Calculated properties

Compound & Space group & Case & Method & Remark & Result \\
\hline
PbMgSSe & R3m, #160 & - & HSE06 & - & calculated band gap 1.28 eV \\
GaNiNb$_{6}$ & Pm-3, #200 & - & PBEsol & - & volume 16.3 Å^3/atom \\
Al$_{3}$AuIn$_{3}$Ge$_{2}$ & P-62m, #189 & biaxially strained by -1.2% in the (10-10) plane & PBEsol & - & energy difference ΔE with respect to the unstrained lattice 1.358 meV/atom; mean in-plane normal stress in the tension-positive convention -0.857 GPa \\
strontium aluminum niobate & P4/mmm, #123 & ordered P4/mmm structure with 67% unlike-atom pairs & HSE06 & - & calculated band gap 3.76 eV \\
Mg$_{3}$AgFe$_{2}$ & P4/mmm, #123 & - & HSE03 & - & magnetization M 0.98 Bohr magnetons per atom \\
Fr$_{2}$TeCl$_{6}$ & Fm-3m, #225 & (110) biaxial strain, ε$_{∥}$ = +2.4%, ε$_{⊥}$ = 0 & HSE06 & - & calculated band gap 3.66 eV \\
RbAsF4 & C2 & - & RPA@r²SCAN & doubtful: it includes the strain energy of another functional's geometry & E$_{f}$ -2.52 eV/atom \\
Ga$_{3}$Pt$_{2}$SrBa & Cm, #8 & - & HSEsol & - & calculated band gap 0.00 eV \\
PtNiF2 & R-3m & +3.6% biaxial strain in the (0001) plane, other dimensions held & r²SCAN+rVV10 & - & average DOS within approximately ±0.2 eV of the Fermi level 0.687 states/eV per atom; average band velocity magnitude at E$_{F}$ 2.820 10⁵ m/s; spin polarisation in the vicinity of the Fermi level 1.83 %; largest on-site spin moment 1.715 μ_B; energy difference ΔE with respect to the unstrained lattice 23.82 meV/atom; mean in-plane normal stress in the tension-positive convention 7.241 GPa \\
SrNbB4 & P6/mmm & - & PET-OMat-S (machine-learned potential) & - & lowest ω$_{opt}$(Γ) (< 0 if imaginary) 151.8 1/cm \\
SnCd$_{3}$Te$_{4}$ & Pm-3m, #221 & shear strain of +0.75% between the [110] and [001] directions & r²SCAN-L & - & average DOS within approximately ±0.2 eV of the Fermi level 0.185 states/eV per atom; energy difference ΔE with respect to the unstrained lattice 0.085 meV/atom; σ$_{shear}$ 0.147 GPa \\
beta-SrGeP$_{2}$O$_{8}$ & - & biaxially strained by +1.2% in the (001) plane & SevenNet-l3i5 (machine-learned potential) & - & energy difference ΔE with respect to the unstrained lattice 2.333 meV/atom; mean in-plane normal stress in the tension-positive convention 2.411 GPa \\
MoZr$_{4}$N$_{4}$ & I4/m, #87 & biaxially strained by -1.5% in the (001) plane & PET-MAD-S 1.6 (machine-learned potential) & - & volume 12.5 Å^3/atom \\
CaBSbO$_{5}$ & P3$_{1}$21, #152 & - & mTASK & - & CBM effective mass 0.68 m₀ \\
AlS$_{2}$ & P-1, #2 & - & HSE06+D3 & - & ρ 2.162 g cm⁻³; average nearest-neighbor distance 2.192 Å; unit cell dimension a 3.657 Å; b lattice parameter 5.411 Å; c-axis lattice parameter 7.358 Å; average nearest-neighbor distance at the 4-coordinate Al site 2.273 Å \\
C$_{14}$H$_{14}$N$_{4}$O$_{4}$ & P-1, #2 & biaxially strained by +1.5% in the (001) plane & r²SCAN+D3(BJ) & - & calculated band gap 1.89 eV \\
Hf2VS6 & R-3 & at 2 GPa & r²SCAN+D3(BJ) & - & volume change -4.699 % \\
antimony tritelluride & R-3c, #167 & uniaxially strained by -2% along [1-100] & TM & - & energy difference ΔE with respect to the unstrained lattice -7.117 meV/atom; σ$_{uniaxial}$ (tensile > 0) 0.514 GPa \\
C$_{4}$H$_{12}$Si & Pnma, #62 & - & r²SCAN+D3(BJ) & - & CBM effective mass 0.58 m₀ \\
Ti2Rh2ZnCu & C2/m & - & LDA & - & calculated band gap 0.00 eV \\
FeTaScGe$_{2}$ & C2/m, #12 & in the unit cell of ScZrFeGe$_{2}$ & r2SCAN & - & average nearest-neighbor distance 2.497 Å; average nearest-neighbor distance at the 6-coordinate Ta site 2.838 Å \\
PtCo$_{4}$Ge$_{4}$ & I4/mmm, #139 & - & MACE-MPA-0 (machine-learned potential) & - & second-order elastic constant C$_{11}$ 169.2 GPa; second-order elastic constant C$_{12}$ 91.91 GPa; second-order elastic constant C$_{13}$ 105.6 GPa; second-order elastic constant C$_{33}$ 202.6 GPa; second-order elastic constant C$_{44}$ -8.79 GPa \\
Tl$_{2}$SeCl$_{4}$Br$_{2}$ & I4/mmm, #139 & biaxially strained by +3% in the (001) plane & HSE06 & - & calculated band gap 2.85 eV \\
TiV4Mo & Cmmm & - & PET-OMat-S (machine-learned potential) & - & VRH shear modulus G 28.14 GPa; isotropic Young's modulus in the Voigt–Reuss–Hill (VRH) scheme 79.80 GPa; Voigt-Reuss-Hill Poisson ratio ν$_{VRH}$ 0.418; polycrystalline P-wave velocity 5.461 km s⁻¹; speed of sound (shear waves, polycrystal) 2.049 km s⁻¹; θ$_{D}$ from the mean sound velocity 284.9 K \\
In$_{3}$Ir$_{4}$Fe & P4/mmm, #123 & biaxially strained by -1.2% in the (001) plane & LDA & - & volume 15.2 Å^3/atom \\
Sc$_{2}$LuAl$_{3}$O$_{9}$ & P3m1, #156 & - & MACE-MPA-0 (machine-learned potential) & without LO-TO splitting & maximum zone-center phonon frequency (no LO-TO splitting) 818 1/cm \\
elemental silicon & C2/m, #12 & biaxially strained by +3.6% in the (010) plane & PET-MAD-S 1.6 (machine-learned potential) & - & energy difference ΔE with respect to the unstrained lattice 31.20 meV/atom; mean in-plane normal stress in the tension-positive convention 6.198 GPa \\
PtSeBr & C2/m, #12 & - & rev-vdW-DF2 & doubtful: it relaxed to a cell whose proportions differ from the given one's by over 8% & volume 25.2 Å^3/atom \\
RhRbS$_{2}$ & R3m, #160 & - & r2SCAN & - & second-order elastic constant C$_{13}$ 39.35 GPa; second-order elastic constant C$_{33}$ 107.9 GPa; second-order elastic constant C$_{44}$ 32.71 GPa; Voigt-Reuss-Hill Poisson ratio ν$_{VRH}$ 0.273; polycrystalline P-wave velocity 4.944 km s⁻¹; speed of sound (shear waves, polycrystal) 2.762 km s⁻¹ \\
Fe$_{5}$Eu & P6/mmm, #191 & - & PET-OMat-S (machine-learned potential) & - & VRH shear modulus G 47.79 GPa; isotropic Young's modulus in the Voigt–Reuss–Hill (VRH) scheme 122.4 GPa; second-order elastic constant C$_{11}$ 138.8 GPa; second-order elastic constant C$_{12}$ 48.89 GPa; second-order elastic constant C$_{13}$ 76.66 GPa; second-order elastic constant C$_{33}$ 168.8 GPa \\
Sb$_{4}$O$_{3}$ & R-3m, #166 & - & MACE-MPA-0 (machine-learned potential) & doubtful: it includes the strain energy of another functional's geometry & E$_{f}$ -0.69 eV/atom \\
IrNbPb$_{2}$O$_{6}$ & P4/mmm, #123 & ordered P4/mmm structure with 33% unlike-atom pairs & r2SCAN & - & average DOS within approximately ±0.4 eV of the Fermi level 0.198 states/eV per atom; ΔE relative to the Fm-3m configuration 57.22 meV/atom \\